First-principles data

1. CaCu4Ga8 (space group I4/mmm): DFT (r2SCAN) volume-normalised absorption cross-section of a small spherical particle in water over 400–700 nm 8.6 μm²/μm³, volume-normalised absorption cross-section of a small spherical particle in water over 700–1350 nm 2.3 μm²/μm³
2. Zn2HfO4 (space group C2/m): r2SCAN shifted to the HSE06 gap refractive index at 589 nm in a direction 36° from the a axis 1.90, n(589 nm) at 18° from c 1.94, b-axis refractive index at 589 nm 1.96
3. Ta2NbRh (space group P4/mmm): DFT (r2SCAN) calculated E_g^SOC 0.00 eV
4. Ti2Pd9Bi (space group P4/mmm): DFT (r2SCAN) bare intraband plasma frequency ħω_p 2.48 eV, minimum unscreened ħω_p over polarizations 1.74 eV, absorptance averaged over the solar spectrum in the opaque limit 37 %, visible light transmittance of a 10 nm film 11 %, spectral width of the indefinite-permittivity range 0.00 eV, average interband contribution to Im(ε) in the 800–2500 nm range 47